Calculated properties

hexagonal Na<sub>6</sub>MgS<sub>4</sub> in P6<sub>3</sub>mc, F-for-S substitution (F<sub>S</sub>), Wyckoff position 6c at (0.19, 0.81, 0.6), growth conditions giving the defect its lowest formation energy
functional: r2SCAN with HSE06 band edges
formation energy for E<sub>F</sub> in the middle of the band gap: 0.07 eV

orthorhombic CsOH in Pnma, K-for-Cs substitution (K<sub>Cs</sub>)
functional: r2SCAN with HSE06 band edges
number of unpaired electrons in the 0 charge state: 0.00
number of unpaired electrons in the -1 charge state: 1